DFT results

C20H16 (space group P-1) by rVV10 (remark: doubtful: the cell isn't fully relaxed) -> conduction-band effective mass 3.98 mₑ
C6H4Br2O2S (space group Pc), -2% biaxial strain in the (001) plane by rVV10 (remark: doubtful) -> hole effective mass (harmonic mean over directions) 3.865 mₑ
KPN2 (space group Fd-3m) by DFT-PBEsol (remark: doubtful: two programs disagree under PBEsol) -> enthalpy of formation -0.59 eV per atom
V3Co2Ga3 (space group P-62m) by PET-OMat-S (machine-learned potential) -> atomic volume 13.3 Å³/atom
Ni4Cu3 (space group I4/mmm) by HISS -> calculated E_gap 0.00 eV
Y4PdAu2Zn (space group R-3m) by DFT-PBEsol (remark: without LO-TO splitting) -> ω_max(Γ) 164 cm⁻¹
Cu3NbTe4 (space group I-42m) by DFT-HSE06 -> calculated minimum vertical band gap 0.852 eV
CoCuAl (space group I4mm), -0.75% uniaxial strain along [100] by DFT-r2SCAN -> c lattice constant 8.641 Å, ρ 7.167 g/cm³, ⟨dNN⟩ 2.430 Å, shortest Cu–X distance (X in the first shell) 2.483 Å, longest Cu bond length in the first coordination shell 2.852 Å
W2Mo (space group Cmcm), +0.8% biaxial strain in the (001) plane by r²SCAN+SOC -> density of electronic states g(E) within roughly 0.2 eV on either side of the Fermi level 0.428 states/eV per atom
Pt3Pd2In (space group Fddd), at 2.5 GPa by PBEsol+DMFT -> largest persistent d-electron local moment in the paramagnet 0.023 μ_B, largest unscreened (instantaneous) d-shell local moment 0.706 μ_B, quasiparticle mass enhancement 1/Z 1.015
ZnTi4In5 (space group P4/mmm) by DFT-r2SCAN -> calculated E_gap 0.00 eV
Cs2BaF4 (space group I4/mmm) by r²SCAN+D4 -> enthalpy of formation -3.39 eV per atom